DFT results

| crystal | system | theory | remark | minimum B-Ru distance from the solute [angstrom] | minimum B-Al distance from the solute [angstrom] | q_Bader of the B solute [e] | atomic volume of the B solute (Voronoi) [Å³] |
|---|---|---|---|---|---|---|---|
| interstitial B at the metastable form of the coincidence interface of RuAl(110) with O-terminated α-quartz SiO2(0001) | most stable site, one solute atom per 1.26 nm², matched at 10:6 surface cells, rotated by 0°, SiO2 strained by 1.1% and -1% | DFT (r2SCAN) | an idealized interface, with no sites tried inside the SiO2; the partner has distorted; the clean interface may be only metastable; may not be fully relaxed; the host has moments that may be an artifact; the interface was relaxed in a higher electronic state | 2.00 | 2.25 | -0.17 | 15.4 |